Simulation summary

At the PBEsol level, monoclinic Sr₄MnPdO₆ [C2/m, #12] (remark: doubtful: the cell and its end members may not have kept one structure) shows a Sr₂MnO₃–Sr₂PdO₃ mixing energy (Immm endmembers as reference) of -18.13 meV per atom.